## [SnCl(H2O)3]+ in aqueous media, seesaw geometry, singlet state
ωB97M-V/SMD//B3LYP-D4 with no outer waters results
intrinsic atomic orbital charge on Sn: 1.10 e
intrinsic atomic orbital charge on the Cl ligand: -0.55 e
mean intrinsic atomic orbital charge per water ligand: 0.15 e
intrinsic atomic orbital charge on the most positive H: 0.438 e

## [Sn(C3H4N2)(H2O)3]2+ (solvent: water), distorted seesaw, singlet, ligand bound by 1 ring N, protonated at ring N; ligand, in any protonation state: imidazole
ωB97M-V/SMD//B3LYP-D4 with no outer waters results
intrinsic atomic orbital charge on Sn: 1.21 e
intrinsic atomic orbital charge on the imidazole ligand: 0.31 e
mean intrinsic atomic orbital charge per water ligand: 0.16 e
intrinsic atomic orbital charge on the most positive H: 0.444 e